DFT results

crystal & space group & case & method & calculated bandgap energy [eV] \\
\hline
MgCr$_{5}$Te$_{8}$ & F$\bar{4}$3m & - & WC & 0.00 \\
Na5CuO2Te & P4/mmm & +2.4% shear strain between [100] and [001] & mTASK & 3.39 \\
ScVB$_{2}$O$_{6}$ & R$\bar{3}$ & - & GW (G0W0@r2SCAN) & 3.01 \\
MgCd2SnSe4 & Imm2 & - & LDA & 0.00 \\